Simulation summary

## Heusler compound CrRu2Si
r²SCAN results
ratio of bulk to shear moduli (K/G): 1.64
longitudinal sound velocity: 7.32 km s⁻¹
transverse speed of sound: 4.24 km s⁻¹
average sound speed v_avg: 4.71 km s⁻¹
Θ_D: 601 K
minimum lattice thermal conductivity κ_min: 1.6 W m⁻¹ K⁻¹

## C5H10F2N2 (C2/c)
r2SCAN+rVV10 results
ratio of bulk to shear moduli (K/G): 2.24
longitudinal sound velocity: 3.58 km s⁻¹
transverse speed of sound: 1.89 km s⁻¹
average sound speed v_avg: 2.12 km s⁻¹
Θ_D: 315 K
minimum lattice thermal conductivity κ_min: 1.0 W m⁻¹ K⁻¹

## C2Mn3 (R-3c, No. 167)
r²SCAN results
remark: metallic, and in good metals electrons carry most of the heat
ratio of bulk to shear moduli (K/G): 2.22
longitudinal sound velocity: 7.66 km s⁻¹
transverse speed of sound: 4.06 km s⁻¹
average sound speed v_avg: 4.54 km s⁻¹
Θ_D: 637 K
minimum lattice thermal conductivity κ_min: 2.0 W m⁻¹ K⁻¹

## AuBi2O6Pd (P2_1/c, No. 14)
r²SCAN results
ratio of bulk to shear moduli (K/G): 5.37
longitudinal sound velocity: 3.46 km s⁻¹
transverse speed of sound: 1.34 km s⁻¹
average sound speed v_avg: 1.51 km s⁻¹
Θ_D: 186 K
minimum lattice thermal conductivity κ_min: 0.58 W m⁻¹ K⁻¹

## LaPd2GeSi (I4mm)
r²SCAN results
remark: metallic, and in good metals electrons carry most of the heat
ratio of bulk to shear moduli (K/G): 2.35
longitudinal sound velocity: 4.87 km s⁻¹
transverse speed of sound: 2.54 km s⁻¹
average sound speed v_avg: 2.84 km s⁻¹
Θ_D: 317 K
minimum lattice thermal conductivity κ_min: 0.78 W m⁻¹ K⁻¹

## Ca2Ir4NiP3 (P-4m2, No. 115)
r²SCAN results
remark: metallic, and in good metals electrons carry most of the heat
ratio of bulk to shear moduli (K/G): 3.04
longitudinal sound velocity: 5.03 km s⁻¹
transverse speed of sound: 2.40 km s⁻¹
average sound speed v_avg: 2.70 km s⁻¹
Θ_D: 320 K
minimum lattice thermal conductivity κ_min: 0.86 W m⁻¹ K⁻¹

## SrIrAgGe (P4/nmm)
r²SCAN results
remark: metallic, and in good metals electrons carry most of the heat
ratio of bulk to shear moduli (K/G): 2.69
longitudinal sound velocity: 3.32 km s⁻¹
transverse speed of sound: 1.65 km s⁻¹
average sound speed v_avg: 1.86 km s⁻¹
Θ_D: 194 K
minimum lattice thermal conductivity κ_min: 0.46 W m⁻¹ K⁻¹

## NbNi8RhAl2 (P4/mmm)
r²SCAN results
remark: metallic, and in good metals electrons carry most of the heat
ratio of bulk to shear moduli (K/G): 2.08
longitudinal sound velocity: 6.41 km s⁻¹
transverse speed of sound: 3.47 km s⁻¹
average sound speed v_avg: 3.87 km s⁻¹
Θ_D: 508 K
minimum lattice thermal conductivity κ_min: 1.4 W m⁻¹ K⁻¹

## monoclinic LaS2
r²SCAN results
ratio of bulk to shear moduli (K/G): 1.90
longitudinal sound velocity: 5.10 km s⁻¹
transverse speed of sound: 2.84 km s⁻¹
average sound speed v_avg: 3.16 km s⁻¹
Θ_D: 329 K
minimum lattice thermal conductivity κ_min: 0.73 W m⁻¹ K⁻¹

## YNbRu2 (P4/mmm)
r²SCAN results
remark: metallic, and in good metals electrons carry most of the heat
ratio of bulk to shear moduli (K/G): 2.42
longitudinal sound velocity: 5.36 km s⁻¹
transverse speed of sound: 2.77 km s⁻¹
average sound speed v_avg: 3.10 km s⁻¹
Θ_D: 354 K
minimum lattice thermal conductivity κ_min: 0.89 W m⁻¹ K⁻¹

## Ag2AuBaZn (Imm2, No. 44)
r²SCAN results
remark: metallic, and in good metals electrons carry most of the heat
ratio of bulk to shear moduli (K/G): 6.32
longitudinal sound velocity: 2.83 km s⁻¹
transverse speed of sound: 1.02 km s⁻¹
average sound speed v_avg: 1.16 km s⁻¹
Θ_D: 120 K
minimum lattice thermal conductivity κ_min: 0.33 W m⁻¹ K⁻¹

## CaMoO6Sr2 (C2/m, No. 12)
r²SCAN results
ratio of bulk to shear moduli (K/G): 2.38
longitudinal sound velocity: 6.32 km s⁻¹
transverse speed of sound: 3.28 km s⁻¹
average sound speed v_avg: 3.67 km s⁻¹
Θ_D: 455 K
minimum lattice thermal conductivity κ_min: 1.2 W m⁻¹ K⁻¹

## AgAlCuZr (F-43m, No. 216)
r²SCAN results
remark: metallic, and in good metals electrons carry most of the heat
ratio of bulk to shear moduli (K/G): 3.68
longitudinal sound velocity: 4.97 km s⁻¹
transverse speed of sound: 2.22 km s⁻¹
average sound speed v_avg: 2.50 km s⁻¹
Θ_D: 293 K
minimum lattice thermal conductivity κ_min: 0.81 W m⁻¹ K⁻¹

## Bi3Mn2O7 (P2_1, No. 4)
r2SCAN+U results
ratio of bulk to shear moduli (K/G): 1.66
longitudinal sound velocity: 3.32 km s⁻¹
transverse speed of sound: 1.92 km s⁻¹
average sound speed v_avg: 2.13 km s⁻¹
Θ_D: 260 K
minimum lattice thermal conductivity κ_min: 0.67 W m⁻¹ K⁻¹

## O6TaVZr (P4_2nm, No. 102)
r2SCAN+U results
ratio of bulk to shear moduli (K/G): 2.46
longitudinal sound velocity: 7.21 km s⁻¹
transverse speed of sound: 3.70 km s⁻¹
average sound speed v_avg: 4.15 km s⁻¹
Θ_D: 544 K
minimum lattice thermal conductivity κ_min: 1.6 W m⁻¹ K⁻¹

## Ga2S2Se2Zn (C2, No. 5)
r²SCAN results
ratio of bulk to shear moduli (K/G): 1.62
longitudinal sound velocity: 4.42 km s⁻¹
transverse speed of sound: 2.57 km s⁻¹
average sound speed v_avg: 2.85 km s⁻¹
Θ_D: 300 K
minimum lattice thermal conductivity κ_min: 0.67 W m⁻¹ K⁻¹

## PRh5Ti (P4/mmm, No. 123)
r²SCAN results
remark: metallic, and in good metals electrons carry most of the heat
ratio of bulk to shear moduli (K/G): 2.11
longitudinal sound velocity: 6.34 km s⁻¹
transverse speed of sound: 3.41 km s⁻¹
average sound speed v_avg: 3.81 km s⁻¹
Θ_D: 471 K
minimum lattice thermal conductivity κ_min: 1.3 W m⁻¹ K⁻¹

## BInPtRh2 (P4/mmm, No. 123)
r²SCAN results
remark: metallic, and in good metals electrons carry most of the heat
ratio of bulk to shear moduli (K/G): 2.80
longitudinal sound velocity: 5.04 km s⁻¹
transverse speed of sound: 2.48 km s⁻¹
average sound speed v_avg: 2.78 km s⁻¹
Θ_D: 342 K
minimum lattice thermal conductivity κ_min: 0.95 W m⁻¹ K⁻¹

## Ag3Ba2Bi4Y (P-4m2, No. 115)
r2SCAN+rVV10 results
remark: metallic, and in good metals electrons carry most of the heat
ratio of bulk to shear moduli (K/G): 2.74
longitudinal sound velocity: 2.89 km s⁻¹
transverse speed of sound: 1.43 km s⁻¹
average sound speed v_avg: 1.61 km s⁻¹
Θ_D: 153 K
minimum lattice thermal conductivity κ_min: 0.33 W m⁻¹ K⁻¹

## RuTa4W3 (Pmmm, No. 47)
r²SCAN results
remark: metallic, and in good metals electrons carry most of the heat
ratio of bulk to shear moduli (K/G): 2.30
longitudinal sound velocity: 4.91 km s⁻¹
transverse speed of sound: 2.58 km s⁻¹
average sound speed v_avg: 2.88 km s⁻¹
Θ_D: 337 K
minimum lattice thermal conductivity κ_min: 0.86 W m⁻¹ K⁻¹

## BaFeO8P2 (C2/m, No. 12)
r2SCAN+U results
remark: metallic, and in good metals electrons carry most of the heat
ratio of bulk to shear moduli (K/G): 1.66
longitudinal sound velocity: 5.22 km s⁻¹
transverse speed of sound: 3.02 km s⁻¹
average sound speed v_avg: 3.35 km s⁻¹
Θ_D: 419 K
minimum lattice thermal conductivity κ_min: 1.1 W m⁻¹ K⁻¹

## Al20Cr2Y (Fd-3m, No. 227)
r²SCAN results
remark: metallic, and in good metals electrons carry most of the heat
ratio of bulk to shear moduli (K/G): 1.63
longitudinal sound velocity: 7.20 km s⁻¹
transverse speed of sound: 4.18 km s⁻¹
average sound speed v_avg: 4.64 km s⁻¹
Θ_D: 548 K
minimum lattice thermal conductivity κ_min: 1.4 W m⁻¹ K⁻¹

## AuCuSe4Sn2 (Fmm2, No. 42)
r2SCAN+rVV10 results
remark: metallic, and in good metals electrons carry most of the heat
ratio of bulk to shear moduli (K/G): 3.07
longitudinal sound velocity: 2.72 km s⁻¹
transverse speed of sound: 1.30 km s⁻¹
average sound speed v_avg: 1.46 km s⁻¹
Θ_D: 150 K
minimum lattice thermal conductivity κ_min: 0.35 W m⁻¹ K⁻¹

## Au3Ba8Cu (R-3m, No. 166)
r2SCAN+rVV10 results
remark: metallic, and in good metals electrons carry most of the heat
ratio of bulk to shear moduli (K/G): 2.06
longitudinal sound velocity: 2.01 km s⁻¹
transverse speed of sound: 1.09 km s⁻¹
average sound speed v_avg: 1.22 km s⁻¹
Θ_D: 100 K
minimum lattice thermal conductivity κ_min: 0.18 W m⁻¹ K⁻¹